Computed values

According to LDA, NaAlS2 [C2/c] (remark: doubtful: it relaxed to a cell whose proportions differ from the given one's by over 8%) has a harmonic mean of the directional hole effective masses of 0.644 m₀, a G_H of 17.30 GPa, a Young's modulus E in the Hill approximation of 43.43 GPa, a maximum phonon frequency at Γ (simulation cell) of 500.8 cm-1, a Poisson's ratio (Hill) of 0.255 and a longitudinal wave speed c_L in a polycrystal of 4.705 km/s. According to r²SCAN, ordered Mg0.2Cd0.8Se [R3m] has a harmonic mean of the directional hole effective masses of 0.315 m₀. According to r²SCAN+rVV10, Ba2LuO3Cl [P4/nmm] has a harmonic mean of the directional hole effective masses of 1.531 m₀. According to r²SCAN, InSc3O6 [R-3] (remark: doubtful) has a harmonic mean of the directional hole effective masses of 1.562 m₀. At the WC level, B4P2AsSb [P3m1] (remark: doubtful: the gap is so narrow that the bands may be inverted) shows a harmonic mean of the directional hole effective masses of 0.331 m₀. At the r²SCAN level, Zn3TeS2 [I2_12_12_1] shows a harmonic mean of the directional hole effective masses of 0.515 m₀. At the LDA level, La2ScInO6 [R-3] shows a harmonic mean of the directional hole effective masses of 1.211 m₀. At the rVV10 level, AgPCO [P2_1/m] shows a harmonic mean of the directional hole effective masses of 0.549 m₀, a G_H of 6.10 GPa, a Young's modulus E in the Hill approximation of 16.08 GPa and a Poisson's ratio (Hill) of 0.317.